Simulation summary

Compound; Space group; System; Theory; Remark; Result
Pt3S2Se4; -; chlorine dopant on a selenium site (Cl_{Se}) (site 1 of 2) in a sheet, 1 in 12; PBEsol; -; substitution energy E_sub 0.44 eV
cubic Nb3Ir; Pm-3n; platinum dopant on an iridium site (Pt_{Ir}), 12.5% Pt; r2SCAN; -; electronic density of states near the Fermi level (within about 0.4 eV) 0.733 states/eV per atom
tetragonal TiAgCuAl9; P4mm; neutral aluminum vacancy defect (Vac_{Al}) (next to 8 Al, 2 Cu and 2 Ti), 24-atom cell; HSEsol; -; electronic density of states near the Fermi level (within about 0.4 eV) 0.383 states/eV per atom
Al2AsBi; I-42d; (110) surface, 4.3 Å film; HSE12+SOC; -; ionization energy 5.45 eV
orthorhombic WMoRuNi; Pmm2; -; r2SCAN+rVV10; -; electronic density of states near the Fermi level (within about 0.4 eV) 0.922 states/eV per atom
monoclinic NbFe2Te3; P21/m; two-dimensional (2D) nanosheet, 1 layer; HSE06; doubtful: it includes the strain energy of another functional's geometry; E_form -0.34 eV/atom
RhAl3S6; R-3; -; PBEsol; -; theoretical minimum direct band gap 1.031 eV
monoclinic BiGaO3; P21/c; -; HISS+SOC; -; conduction-band effective mass 1.22 m_0